Calculated properties

Crystal & Space group & Functional & Width of the energy range where the principal components of Re ε differ in sign [eV] & Average imaginary part of the interband relative permittivity (800–2500 nm) \\
\hline
CaAu6Ge2 & P4/mmm & r2SCAN meta-GGA & 0.00 & 30 \\
PdZn$_{3}$ & I4/mmm & r2SCAN meta-GGA & 0.00 & 17 \\
BaAg$_{5}$Sn$_{2}$ & Immm & r2SCAN meta-GGA & 0.00 & 25 \\
TaRu3 & R-3m & r2SCAN meta-GGA & 0.00 & 77 \\